Calculated properties

insertion reaction SiH3N(CH3)2 + SiCl2 → CH3N(CH3)SiH2SiHCl2 in the gas phase; ωB97X-D3(BJ); separation in the product of the silicon and hydrogen atoms whose bond was cleaved: 3.33 Å; Mayer bond index for the cleaved Si-H bond in the product: 0.00; Si-Si distance (new bond in the product): 2.33 Å; Si-Si Mayer bond order (new bond in the product): 0.90; r_Si–H (new bond, product geometry): 1.48 Å; Mayer bond order of the product's new silicon–hydrogen bond: 0.94
first transition state in the aqueous cleavage of the Si-H bond of Si(GeH3)(OH)2-H (a cluster model of SiGe) by F⁻, 3 further explicit waters, etchant at 1 mol/L, associative path; at this point: Si-F forms; B3LYP-D4/C-PCM; distance between the central Si and the leaving H: 1.508 Å; magnitude of the unstable-mode frequency: 120 1/cm; Si-F distance (forming bond): 2.111 Å; ∠(forming bond, bond to LG): 177 degrees
the transition state of the gas-phase ligand exchange GeH4 + SiH2Cl2 → GeH3Cl + SiH3Cl, singlet path; ωB97X-D3(BJ); Si-H distance (forming bond): 1.56 Å; Mayer bond order of the forming Si-H bond: 0.56
first transition state in the aqueous cleavage of the Si-H bond of SiH(SiH3)2-H (a cluster model of silicon) by HF2⁻, 6 further explicit waters, etchant at 1 mol/L, associative path; at this point: Si-F forms; B3LYP-D4/C-PCM; distance between the central Si and the leaving H: 1.486 Å; magnitude of the unstable-mode frequency: 95 1/cm; Si-F distance (forming bond): 2.211 Å; ∠(forming bond, bond to LG): 81 degrees
the first transition state in the aqueous cleavage of the Si-H bond of Si(SiH3)3-H (a cluster model of silicon) by water (helped by ethylenediamine), 3 further explicit waters, etchant at 1 mol/L, associative path; at this point: Si-O forms; B3LYP-D4/C-PCM; distance between the central Si and the leaving H: 1.487 Å; magnitude of the unstable-mode frequency: 119 1/cm; Si-O distance (forming bond): 2.275 Å; ∠(forming bond, bond to LG): 78 degrees
gas-phase reaction Si(CH3)3(OCH3) + SiH(NH2)3 → SiH(CH3)3 + Si(NH2)3(OCH3), second reactant: a molecular model of a hydride on nitride; surface modeled: silicon nitride; ωB97X-D3(BJ); Si–H internuclear separation for the new bond in the first-listed product: 1.49 Å; Mayer bond order (MBO) of the newly formed Si–H bond in the first product: 0.94; partial atomic charge (Hirshfeld) on Si in product 1: 0.36 e; Si-O distance (new bond, second product): 1.65 Å; Si-O Mayer BO (bond formed, product 2): 1.14; Hirshfeld partial charge q(Si) in the second product: 0.49 e
ligand redistribution SiHCl3(g) + BCl3(g) → SiCl4(g) + BHCl2(g); ωB97X-D3(BJ); Si–H bond distance (reacting bond, first reactant): 1.47 Å; Mayer bond order in reactant 1 of the Si–H bond involved in the reaction: 0.94; Hirshfeld charge q_Si in reactant 1: 0.35 e; B–Cl interatomic distance for the bond undergoing reaction in the second reactant: 1.74 Å; B–Cl Mayer bond order in the second reactant (reacting bond): 1.33; Hirshfeld charge on B in the second reactant: 0.16 e
second transition state in the aqueous cleavage of the Si-H bond of Si(SiH3)2(OH)-H (a cluster model of silicon) by HF, 3 further explicit waters, etchant at 1 mol/L, associative path; at this point: Si-H breaks and H transfer; B3LYP-D4/C-PCM; distance between the central Si and the leaving H: 1.829 Å; magnitude of the unstable-mode frequency: 924 1/cm
gas-phase SiH2Cl2 activation by Ru(C6H6) through oxidative addition to yield RuH(SiHCl2)(C6H6); ωB97X-D3(BJ); Si–H interatomic distance for the bond undergoing reaction in the second reactant: 1.47 Å; Si–H Mayer bond order in the second reactant (reacting bond): 0.94; Hirshfeld charge on Si in the second reactant: 0.35 e
gas-phase protonolysis TS for SiH2Cl2 + CH3OH → SiHCl2OCH3 + H2, on the singlet surface; ωB97X-D3(BJ); breaking silicon–hydrogen bond distance: 1.72 Å; Si–H Mayer BO (bond being broken): 0.58; breaking hydrogen–oxygen bond distance: 1.13 Å; H–O Mayer BO (bond being broken): 0.51; Si-O distance (forming bond): 1.79 Å; Mayer bond order of the forming Si-O bond: 0.76
gaseous SiH2Et, name: ethyldihydridosilicon; ωB97X-D3(BJ); distance between the central Si atom and a coordinating H atom: 1.491 Å; distance between the central Si atom and a coordinating C atom: 1.882 Å; C–Si–H interatomic angle: 111 degrees; bond angle ∠(H–Si–H): 109 degrees
intermediate in the aqueous cleavage of the Si-H bond of Si(SiH3)2(OH)-H (a cluster model of silicon) by water, 3 further explicit waters, in pure water, associative path; at this point: adduct; B3LYP-D4/C-PCM; distance between the central Si and the leaving H: 1.567 Å
intermediate in the aqueous cleavage of the Si-H bond of SiH(SiH3)2-H (a cluster model of silicon) by OH⁻, 1 further explicit water, etchant at 1 mol/L, associative path; at this point: adduct; B3LYP-D4/C-PCM; distance between the central Si and the leaving H: 1.496 Å; new Si–O bond length: 1.822 Å; ∠(new ligand–central atom–leaving group): 89 degrees
gaseous SiH2(NCO), name: dihydrido(isocyanato)silicon; ωB97X-D3(BJ); distance between the central Si atom and a coordinating H atom: 1.484 Å; internuclear separation R(Si–N): 1.714 Å; bond angle ∠(H–Si–H): 111 degrees; H–Si–N interatomic angle: 108 degrees
insertion reaction SiH4 + GeH2 → GeH3SiH3 in the gas phase; ωB97X-D3(BJ); separation in the product of the silicon and hydrogen atoms whose bond was cleaved: 3.24 Å; Mayer bond index for the cleaved Si-H bond in the product: 0.00; r_Si–Ge (new bond, product geometry): 2.36 Å; Mayer bond order of the product's new silicon–germanium bond: 0.96; r_Ge–H (new bond, product geometry): 1.54 Å; Mayer bond order of the product's new germanium–hydrogen bond: 0.96
transition structure for MoH(SiHCl2)(CO)5 formation from Mo(CO)5 and SiH2Cl2 by gas-phase oxidative addition, on the singlet surface; ωB97X-V; breaking silicon–hydrogen bond distance: 1.67 Å; Si–H Mayer BO (bond being broken): 0.46; Mo-Si distance (forming bond): 2.63 Å; Mayer bond order of the forming Mo-Si bond: 0.58; Mo-H distance (forming bond): 1.77 Å; Mayer bond order of the forming Mo-H bond: 0.44
second transition state in the aqueous cleavage of the Si-H bond of Si(SiH3)(PH2)(OH)-H (a cluster model of silicon with phosphorus) by HF2⁻, 3 further explicit waters, etchant at 1 mol/L, associative path; at this point: Si-H breaks and H transfer; B3LYP-D4/C-PCM; distance between the central Si and the leaving H: 1.846 Å; magnitude of the unstable-mode frequency: 214 1/cm
gaseous SiH2ClBr⁻, doublet, anion of: bromochlorosilane; ωB97X-D3(BJ); distance between the central Si atom and a coordinating H atom: 1.489 Å; internuclear separation R(Si–Cl): 2.265 Å; internuclear separation R(Si–Br): 2.507 Å; Br–Si–Cl interatomic angle: 163 degrees; Br–Si–H interatomic angle: 94 degrees; Cl–Si–H interatomic angle: 96 degrees
gaseous SiHF2⁺, singlet, cation of: difluorosilyl radical; ωB97X-D3(BJ); internuclear separation R(Si–H): 1.457 Å; distance between the central Si atom and a coordinating F atom: 1.530 Å; bond angle ∠(F–Si–F): 118 degrees; F–Si–H interatomic angle: 121 degrees
the gas-phase oxidative addition Co(CH2CHCH2)(CO)2 + SiH2Cl2 → CoH(CH2CHCH2)(SiHCl2)(CO)2; ωB97X-D3(BJ) (remark: a species has a lower, rearranged form; the bond is only partly broken in the product); separation in the product of the silicon and hydrogen atoms whose bond was cleaved: 1.94 Å; Mayer bond index for the cleaved Si-H bond in the product: 0.25; r_Co–Si (new bond, product geometry): 2.20 Å; Mayer bond order of the product's new cobalt–silicon bond: 0.79; r_Co–H (new bond, product geometry): 1.49 Å; Mayer bond order of the product's new cobalt–hydrogen bond: 0.61
aqueous Si(OH)-H on an edge of a ten-atom cage cut from silicon and capped with H, as on a (100) face, before the bond indicated by the dash is attacked; B3LYP-D4/C-PCM; distance between the central Si and the leaving H: 1.492 Å
second intermediate in the aqueous cleavage of the Si-H bond of SiF3-H by water, 3 further explicit waters, in pure water, associative path; at this point: adduct; B3LYP-D4/C-PCM; distance between the central Si and the leaving H: 1.473 Å; new Si–O bond length: 1.691 Å; ∠(new ligand–central atom–leaving group): 126 degrees
insertion reaction SiH2(CH3)2 + SiH2 → CH3SiH(CH3)SiH3 in the gas phase; ωB97X-D3(BJ); Si–H bond distance (reacting bond, first reactant): 1.49 Å; Mayer bond order in reactant 1 of the Si–H bond involved in the reaction: 0.95; Hirshfeld charge q_Si in reactant 1: 0.34 e
intermediate in the aqueous oxidation of the Si-H bond of Si(SiH3)(PH2)(OH)-H (a cluster model of silicon with phosphorus) by HO2⁻, 3 further explicit waters, etchant at 1 mol/L, multistep oxidation; at this point: adduct; B3LYP-D4/C-PCM; distance between the central Si and the leaving H: 1.494 Å